DFT results

Task: estimate the HSE06 result for vacant O site near the junction of SiO2 with the (001) surface of Si (3.1 Å from interface 2 in a-SiO2, coordinated by 2 Si) (remark: one site in one model; one charge is only metastable; its rebonding leaves an atom further out short of a bond; the defect moves or rebonds away from this site; this method missed its lab check).
Answer: vertical CTL (-2 → -1) referenced to the Si VBM 0.94 eV, relaxation energy after the vertical transition from charge -2 to -1 1.36 eV and mass-weighted distortion ΔQ (-1/-2) 3.0 amu^½ Å

Q: What does HSE06 give for interstitial O near the interface of Si2N2O on Si(001) (1.8 Å into the Si from interface 2, bonded to 2 Si at charge 0, bonded to 2 Si at charge -2) (remark: one site in one model; a metastable level; this method missed its lab check)?
A: The vertical CTL (-1 → -2) referenced to the Si VBM is 0.95 eV, the relaxation energy after the vertical transition from charge -1 to -2 is 0.29 eV and the mass-weighted distortion ΔQ (-1/-2) is 1.7 amu^½ Å.